pseudobrookite MgTi$_2$O$_5$, migration of the Mg vacancy, ion charge: 2, path: the easiest
functional: r2SCAN on a learned potential's paths
diffusion energy barrier: 1.10 eV

ordered ferroelectric Hf$_{0.5}$Zr$_{0.5}$O$_2$ (space group Pc), Pt diffusing interstitially, q=0
functional: HSE06
migration barrier E$_m$ in the [1 0 0] direction: 0.84 eV

SiC (space group F-43m), Fe migration by the interstitial mechanism, 3C, charge 0, unpaired electrons: 2
functional: HSE06
3D migration barrier: 2.65 eV

BN (space group F-43m), Sn migration by the vacancy mechanism, zinc-blende, on B's site, paired with a vacancy of B, charge -2
functional: HSE06
3D migration barrier: 4.20 eV

ordered GaSb$_{0.25}$As$_{0.75}$ (space group P$\bar{4}$3m), As diffusing interstitially, path: the easiest
functional: HSE06 on a learned potential's paths
diffusion energy barrier: 0.68 eV

BAs (space group F-43m), N migration by the interstitial mechanism, zinc-blende, charge +1
functional: HSE06
3D migration barrier: 1.72 eV

bixbyite Sc$_2$O$_3$ (space group Ia$\bar{3}$), Br diffusing interstitially, q=-1
functional: r2SCAN
remark: In r2SCAN a form with the displaced host atom further from the guest, or the host further rearranged, lies up to 1.2 eV below the lowest compact form
3D migration barrier: 1.66 eV

bixbyite In$_2$O$_3$, He diffusing interstitially, q=0
functional: CCSD(T) embedded in RPA+
remark: this method missed its lab check
3D migration barrier: 0.96 eV